Computed values

C₆H₈Cl₂N₂Ni (space group P2/c); rMS-RPBEl (remark: doubtful); m_h* (harmonic average over directions): 2.577 mₑ
W₂CoIr (space group Pmma), -2.25% (010) biaxial strain; DFT-r2SCAN; unit-cell parameter a: 4.295 angstrom; b lattice parameter: 10.97 angstrom; c lattice constant: 4.619 angstrom; calculated density: 18.88 g/cm³; average nearest-neighbour interatomic distance: 2.625 angstrom; shortest Co–neighbor distance in the first coordination shell: 2.597 angstrom
Ba3Cd4Ge2 (space group C2/m); PET-MAD-S 1.6 (machine-learned potential); lowest zone-centre optic mode frequency (negative when imaginary): 42.57 1/cm
HfMnRhCo (space group F-43m); DFT-PBEsol; cell volume per atom: 14 A^3/atom
Sc3ZnO (space group Cmcm); DFT-PBEsol; lowest zone-centre optic mode frequency (negative when imaginary): 110.4 1/cm
HfRh4In2Si (space group P4/mmm), +2% biaxial strain in the (001) plane; DFT-r2SCAN; density of states within about 0.2 eV of the Fermi energy: 0.574 states/eV per atom; average in-plane stress (tensile positive): 3.310 GPa
Ti₂Mo₅Co (space group Pmmm), uniaxial [100] strain of +3%; DFT-r2SCAN; net magnetic moment μ: 0.1 μB/atom
LaCo₂P (space group Cmmm); MACE-MPA-0 (machine-learned potential); lowest zone-centre optic mode frequency (negative when imaginary): 87.02 1/cm
Na₂SnH₅F (space group I4mm); DFT (LDA); E_f: -0.5 eV/atom
C₅H₄N₂O₂ (space group P2₁/m), under 3 GPa pressure; HSE06+D3(BJ) (remark: doubtful); m_h* (harmonic average over directions): 6.092 mₑ
BaZnSb2 (space group P4/nmm); rev-vdW-DF2; density of states within about 0.2 eV of the Fermi energy: 0.158 states/eV per atom
VPt₇ (space group Fm3̄m), under 2 GPa pressure; DFT-PBEsol; cell volume per atom: 15 A^3/atom
ScGa (space group Pnma); r2SCAN+SOC; density of states within about 0.2 eV of the Fermi energy: 0.712 states/eV per atom
Ge₃Sn₄ (space group C2/m); DFT-r2SCAN (remark: doubtful: the average over energy may be far from the value at the Fermi level itself, and can even change the other way); density of states within about 0.2 eV of the Fermi energy: 0.433 states/eV per atom
KLaSn2O6 (space group I-42m), -1% biaxial strain in the (001) plane; DFT-r2SCAN (remark: doubtful); m_h* (harmonic average over directions): 1.498 mₑ
In4GaAs4Sb (space group R3m); PET-OMAD-S (machine-learned potential); lowest zone-centre optic mode frequency (negative when imaginary): 29.68 1/cm
MgZrRuRh (space group P-42m); DFT-HSE06; density of states within about 0.4 eV of the Fermi energy: 0.380 states/eV per atom
Ca₄AgAu₂Bi (space group R3̄m); DFT-PBEsol; cell volume per atom: 25 A^3/atom
PbMgSe₂ (space group R3̄m), P1̄ site ordering, fraction of unlike pairs = 50%; DFT-HSE06 (remark: doubtful: it includes the strain energy of another functional's geometry); total-energy difference E − E(ordered C2/m): -10.42 meV/atom
Sc₃TeS₂ (space group P3̄m1), under 2 GPa pressure; r2SCAN+D3(BJ); density of states within about 0.4 eV of the Fermi energy: 0.552 states/eV per atom
C₇H₁₀O₅ (space group P2₁); mTASK; calculated min. direct gap: 6.343 eV
Au₂SiO₃ (space group P2₁/m); rev-vdW-DF2; calculated density: 8.976 g/cm³; average nearest-neighbour interatomic distance: 1.812 angstrom; unit-cell parameter a: 3.008 angstrom; b lattice parameter: 12.28 angstrom; c lattice constant: 4.942 angstrom; conventional unit cell angle β: 107.6 °
Al₃B₃P₄As₂ (space group P3m1); DFT-PBEsol; cell volume per atom: 17 A^3/atom
CsZn4N2As (space group P4/mmm); DFT-PBEsol; calculated density: 6.027 g/cm³; average nearest-neighbour interatomic distance: 2.312 angstrom; unit-cell parameter a: 3.763 angstrom; c lattice constant: 9.678 angstrom; average N-site bond length (4 nearest neighbors): 2.078 angstrom